formula & case & functional & remark & standard deviation of the full EPR spectrum due to In, Ga and H hyperfine splittings [mT] & standard deviation σ of the entire In, Ga and H hyperfine pattern in ESR after removing the nucleus with the largest contribution [mT] & spin participation ratio (as a fraction of a cell of about 170 atoms) \\
\hline
low-density amorphous structure of InGaZnO$_{4}$ at 5.53 grams per cubic centimetre & O vacancy holding one H (charge 0; as H on metal; the missing O was bonded to 3 In and 1 Zn; nearest metals In at 1.8 Å, Zn at 2.2 Å, In at 2.5 Å, In at 2.7 Å and In at 2.8 Å) & LAK on r2SCAN geometries & not checked against measurements; a learned potential made the glass; it may ionize in a larger cell; this form is never the stable one in HSE06 & 256.5 & 15.2 & 0.045 \\